Calculated properties

Fe_Ni (site 1 of 2) in trilayer nickelate La4Ni3O8 (1 in 6) was studied in DFT (PBEsol) (remark: doubtful: the cells may be in different spin or electronic states, so their differences needn't come from the stated change), where its substitution energy equals -0.12 eV.